Calculated properties

Calculations on C10H20CaN2O8S2(112) (P-1) (outermost layer O, subsurface H, from the bulk band edges) with r2SCAN+rVV10 yield an electron affinity χ of 1.47 eV.
With r2SCAN, we obtain for a (100)-oriented surface of KNH2SO3 (potassium sulfamate) (Pbcm) (outermost layer K, subsurface N, from the bulk band edges) an electron affinity χ of 0.13 eV.